Simulation summary

bare W(110), H2O adsorbed on a full inhibitor layer of pyridine (bound by pyridine → C5H4N* + ½ H2; 4.7 per nm²), 1.48 nm² cell by rev-vdW-DF2//r2SCAN+rVV10 (remark: r2SCAN+rVV10 missed its lab check on layers' densities and losses) → molecular adsorption energy (negative if bound) -0.21 eV
SiOCH model surface of methylated a-SiO2 (2.8 Si-CH3/nm², 1.4 OH/nm²), trimethoxy(phenyl)silane adsorbed, 1.45 nm² surface unit cell by ωB97M-V//r2SCAN+rVV10 (remark: not checked against measurements; one patch of a glass that a learned potential made; the slab may have a lower form) → molecular adsorption energy (negative if bound) -1.22 eV
clean ruthenium (0001) surface, tetrakis(ethylmethylamido)hafnium adsorbed on a full inhibitor layer of butanal (bound by butanal → C4H7O* + ½ H2; 3.8 per nm²), less one molecule per cell,, 1.57 nm² surface unit cell by rev-vdW-DF2//r2SCAN+rVV10 (remark: not checked against measurements) → molecular adsorption energy (negative if bound) -0.97 eV
a-Si3N4 surface bearing 4.3 NH2 groups and 4.3 NH groups per nm², bis(tert-butylimido)bis(dimethylamido)molybdenum adsorbed on a full inhibitor layer of acetic acid (bound by AcOH + NH2* → C2H3O2* + NH3; 4.3 per nm²), less one molecule per cell,, 1.16 nm² surface unit cell by HSE06-D3(BJ)//r2SCAN+rVV10 (remark: not checked against measurements; one patch of a glass that a learned potential made; the slab has a lower form) → molecular adsorption energy (negative if bound) -1.03 eV